Calculated properties

Compound & Case & Theory & Remark & Result \\
\hline
the reaction CH3CH2OH* → CH3CHOH* + H* on Ir(111) precovered with 2.5 Me-amd per nm² & 1.61 nm² cell, Me-amd: N,N'-dimethylacetamidinate & r2SCAN+rVV10//rev-vdW-DF2 & not checked against measurements & reaction energy relative to isolated adsorbed species, without coadsorbate interactions -0.16 eV \\
cleavage of chlorine from surface-bound Al(CH$_3$)Cl, with Al(CH$_3$) and Cl both staying adsorbed, on NiAl(100) terminated by aluminum & - & optB88-vdW//rev-vdW-DF2 & this method puts whole depositions too far uphill & reaction energy relative to isolated adsorbed species, without coadsorbate interactions -0.54 eV \\
reaction Ti(N(CH3)2)4* + H* → Ti(N(CH3)2)3* + HN(CH3)2* on Si/Ti-terminated Ti5Si3(0001) & - & r2SCAN+rVV10//rev-vdW-DF2 & this method puts whole depositions too far uphill; run without spin, with rev-vdW-DF2's change with spin added; the program warned about an electronic state & reaction energy relative to isolated adsorbed species, without coadsorbate interactions 0.48 eV \\
amorphous SiO$_2$ with a free OH density of 1.4 nm⁻² & etch step (*O)2SiF2 + HF(g) → (*O)SiF3 + *OH (HF breaking the Si-O back bond, with a neighbouring group of the surface as the proton's relay; once the site has reacted with 1 HF), reacting Si: initial d(Si-F) = 1.58, 1.58 Å, d(Si-O) = 1.59, 1.61 Å, 1.61 Å bond broken, 1.45 nm² supercell & HSE06-D3(BJ)//r2SCAN+rVV10 & not checked against measurements; one patch of a glass that a learned potential made; one site of one small amorphous model; other bonds change too; the surface is metastable, as it has a lower form & energy of the product state with respect to the non-interacting reactants -0.83 eV \\
the reaction (EtCp)* → CH3CH2CCHCHCHCH* on Co/Si-terminated CoSi2(110) & - & optB88-vdW//rev-vdW-DF2 & not checked against measurements & reaction energy relative to isolated adsorbed species, without coadsorbate interactions 0.09 eV \\
the reaction PtF2* → PtF* + F* on Pt(111) & - & r2SCAN+rVV10//rev-vdW-DF2 & this method puts whole depositions too far uphill & reaction energy relative to isolated adsorbed species, without coadsorbate interactions 0.13 eV \\